{"compound": "intermetallic ScAg4", "space_group": "I4/m, tetragonal", "system": "cell and coordinates from the r²SCAN meta-GGA", "method": "r2SCAN + Boltzmann transport with a constant mean free path", "remark": "this method missed its lab check", "Hall carrier density at 295 K from the absolute value of the average Hall coefficient [×10²² cm⁻³]": 2.35, "Hall mobility per nanometre of carrier mean free path (T = 295 K) [cm2/V·s]": 1.64}
{"compound": "Lu3BC3", "space_group": "Cmcm, orthorhombic", "system": "r2SCAN-relaxed structure, a < b < c", "method": "PBEsol + Boltzmann transport with a constant mean free path", "remark": "the same calculation in r2SCAN missed its lab check", "Hall carrier density at 295 K from the absolute value of the average Hall coefficient [×10²² cm⁻³]": 2.46, "Hall mobility per nanometre of carrier mean free path (T = 295 K) [cm2/V·s]": 0.614}
{"compound": "NiTe", "space_group": "R-3m", "system": "r2SCAN structure", "method": "r2SCAN + spin-orbit coupling + Boltzmann transport with a constant mean free path", "remark": "the same calculation in r2SCAN missed its lab check; without dispersion, so weakly bound layers or chains may lie too far apart", "Hall carrier density at 295 K from the absolute value of the average Hall coefficient [×10²² cm⁻³]": 3.34, "Hall mobility per nanometre of carrier mean free path (T = 295 K) [cm2/V·s]": 1.59}
{"compound": "cesium oxide Cs7O", "space_group": "P-6m2, hexagonal", "system": "cell and coordinates from the r²SCAN meta-GGA", "method": "PBEsol + Boltzmann transport with a constant mean free path", "remark": "the same calculation in r2SCAN missed its lab check", "Hall carrier density at 295 K from the absolute value of the average Hall coefficient [×10²² cm⁻³]": 0.413, "Hall mobility per nanometre of carrier mean free path (T = 295 K) [cm2/V·s]": 2.37}